Calculated properties

formula, symmetry, functional, theoretical largest gap near E_F [eV], theoretical gap between the highest occupied and lowest unoccupied levels [eV]
spinel cadmium indate, -, BLYP, 0.940, 0.940
ordered Na0.5Li0.5NbO3, No. 146, HSE06@PBE, 5.130, 5.130